Simulation summary

We ran r2SCAN+rVV10 on the reaction O-H* + AlHMe2 → O-AlMe2* + H2 (AlHMe2 = hydridodimethylaluminium) at a full inhibitor layer of (dimethylamino)trimethylsilane (bound by SiMe3(NMe2) + H* → SiC3H9* + C2H7N; 0.7 per nm²) on methyl-functionalized amorphous SiO2 (model of SiOCH) with 2.8 Si-CH3/nm² and 1.4 OH/nm² (A = 1.45 nm² per cell) (remark: one patch of a glass that a learned potential made; the slab may have a lower form) and found that its Bader net atomic charge of the reacting O at the saddle point is -1.54 e and its Bader net atomic charge of the reacting Al at the saddle point is 2.40 e.

When the reaction O-H* + Hf(NMe2)4 → O-Hf(NMe2)3* + HNMe2 (Hf(NMe2)4 = tetrakis(dimethylamido)hafnium) at a full inhibitor layer of (3-aminopropyl)triethoxysilane (bound by APTES + H* → SiC7H18NO2* + C2H6O; 1.7 per nm²), less one molecule per cell, on amorphous HfO2 surface bearing 6.7 OH groups per nm² (A = 1.19 nm² per cell) is calculated with r2SCAN+rVV10 (remark: one patch of a glass that a learned potential made; the reference layer relaxed to a lower form), the Bader net atomic charge of the reacting O at the saddle point is -1.33 e, the Bader net atomic charge of the reacting H at the saddle point is 0.56 e, the Bader net atomic charge of the reacting Hf at the saddle point is 2.49 e and the Bader net atomic charge of the reacting N at the saddle point is -1.24 e.